Computed values

Task: estimate the r²SCAN+rVV10 result for cubic V3Si (100) with a L10 NbIr (101) overlayer.
Answer: work of separation 4.74 J/m^2, d_min (film–substrate) 2.47 Å and Φ(NbIr) − Φ(V3Si) 0.0699 eV

Task: estimate the r²SCAN+rVV10 result for α-GaGeTe (0001) with a hexagonal Zr (10-10) overlayer (remark: this method failed a lab check: work of separation).
Answer: work of separation 1.82 J/m^2

Task: estimate the r²SCAN+rVV10 result for Bi (0001) bonded to Nb2O5 (111).
Answer: metal–substrate distance 2.37 Å

Task: estimate the r²SCAN+rVV10 result for cubic BaSnO3 (100) with an orthorhombic ThSe2 (100) overlayer.
Answer: work of separation 0.879 J/m^2, d_min (film–substrate) 2.08 Å and interface dipole potential 1.42 eV

Q: What does r²SCAN+rVV10 with HSE06 band edges give for trigonal Er2O2Se (0001) contacted by cubic NiMnSb (111) (remark: this method failed a lab check: a barrier's change between two metals on one substrate; 4f levels left out)?
A: The Schottky barrier height for electrons is 1.23 eV and the Schottky barrier height for holes is 1.74 eV.

Q: What does r2SCAN give for Ni3Pt on amorphous ZrO2 (remark: a learned potential made the glass)?
A: The metal work function after separation from the dielectric is 4.49 eV and the ideal work of separation with unrelaxed surfaces is 1.97 J/m^2.

Task: estimate the r²SCAN+rVV10 result for cubic Rb2S (111) with an α-BiTaO4 (010) overlayer.
Answer: work of separation 1.00 J/m^2, d_min (film–substrate) 2.56 Å and interface dipole potential 1.50 eV

Task: estimate the r2SCAN result for Na2Cd3F8 [R-3m].
Answer: magnetic moment 0.00 Bohr magnetons per atom

Q: What does r²SCAN+rVV10 with HSE06 band edges give for rhombohedral Bi2Se3 (0001) contacted by CsCl-type HoHg (110) (remark: this method failed a lab check: a barrier's change between two metals on one substrate; 4f levels left out)?
A: The Schottky barrier height for holes is 1.13 eV.

Q: What does r²SCAN+rVV10 with HSE06 band edges give for the orthorhombic SiSe2 (100)/TiO2 (100) (P42/mnm) interface?
A: The valence band discontinuity ΔEv (positive if higher in SiSe2) is 1.95 eV and the conduction band discontinuity ΔEc (positive if higher in SiSe2) is 1.24 eV.

Task: estimate the r²SCAN+rVV10 with HSE06 band edges result for the monoclinic ZrSe3 (001)/monoclinic BiVO4 (010) interface.
Answer: valence band discontinuity ΔEv (positive if higher in ZrSe3) 1.89 eV and conduction band discontinuity ΔEc (positive if higher in ZrSe3) -0.302 eV

Q: What does r²SCAN+rVV10 give for chalcopyrite CaGeN2 (110) with a hexagonal C (0001) overlayer (remark: this method failed a lab check: work of separation)?
A: The work of separation is 0.351 J/m^2.

Task: estimate the r²SCAN+rVV10 result for cubic Th3P4 (100) with a tetragonal Sr2Nb5O9 (001) overlayer (remark: this method failed a lab check: work of separation).
Answer: work of separation 1.44 J/m^2

Task: estimate the r²SCAN+rVV10 with HSE06 band edges result for Fm-3m Cu(110) on R3c BiAlO3(11-20) (remark: this method failed a lab check: a barrier's change between two metals on one substrate).
Answer: Schottky barrier height for holes 2.63 eV

Q: What does r²SCAN+rVV10 give for Pbam Ru5Si3(010) on I-42m Cu2HgGeS4(110)?
A: The d_min (film–substrate) is 2.26 Å and the interface dipole potential is -0.668 eV.

Task: estimate the r²SCAN+rVV10 with HSE06 band edges result for the cubic GaP (110)/pyrite-type RuTe2 (110) interface.
Answer: valence band discontinuity ΔEv (positive if higher in GaP) 0.467 eV and conduction band discontinuity ΔEc (positive if higher in GaP) 1.98 eV

Task: estimate the r²SCAN+rVV10 result for trigonal SiO2 (10-10) with a rhombohedral KYS2 (10-14) overlayer.
Answer: d_min (film–substrate) 2.06 Å

Task: estimate the r²SCAN+rVV10 result for I4/mmm Na2HgO2(110) on Pnma Rb2ZnCl4(001).
Answer: work of separation 0.316 J/m^2, d_min (film–substrate) 2.77 Å and interface dipole potential 0.0398 eV

Q: What does r²SCAN+rVV10 give for Cd3Te2S [P3m1]?
A: The r2SCAN+rVV10 work of adhesion Wad with Ag(001) is 0.86 J/m^2, the r2SCAN+rVV10 interfacial energy with Ag(001) is 0.76 J/m^2 and the wetting ratio with the silver (001) surface calculated using r2SCAN with the rVV10 van der Waals correction is 0.34.

Q: What does r²SCAN+rVV10 give for P21/m Nb2Se3(10-1) on Fm-3m BaF2(110)?
A: The d_min (film–substrate) is 2.08 Å and the interface dipole potential is 1.19 eV.

Task: estimate the r²SCAN+rVV10 result for Fm-3m Au(111) on P63/m Ba4Ta2O9(0001) (remark: this method failed a lab check: work of separation).
Answer: work of separation 0.342 J/m^2

Q: What does r²SCAN+rVV10 give for cubic Na2Se (111) with a hexagonal MoS2 (0001) overlayer?
A: The work of separation is 0.300 J/m^2, the d_min (film–substrate) is 2.87 Å and the interface dipole potential is 0.616 eV.

Task: estimate the r²SCAN+rVV10 result for I41/amd Zr9S2(110) on Pnma MoO3(100).
Answer: d_min (film–substrate) 2.06 Å and interface dipole potential -2.97 eV

Task: estimate the r²SCAN+rVV10 result for P-6m2 ZrTe(10-10) on Fd-3m ZnAl2O4(110).
Answer: d_min (film–substrate) 2.29 Å and interface dipole potential 0.116 eV